First-principles data

Calculations on Ag2MgSSnTe3 (Cc, #9) with DFT (PBEsol) yield a min. optical phonon freq. at Γ (imag. as negative) of 22.16 1/cm. With r2SCAN meta-GGA, we obtain for GaInN2Sc4 (P-6m2, #187) a min. optical phonon freq. at Γ (imag. as negative) of 73.13 1/cm. With DFT (PBEsol), we obtain for Zr6CO2 (P-31m) a min. optical phonon freq. at Γ (imag. as negative) of 108.7 1/cm. Calculations on AlAsPSb (I41md, #109) with PET-MAD-S 1.6 (machine-learned potential) yield a min. optical phonon freq. at Γ (imag. as negative) of -125.0 1/cm.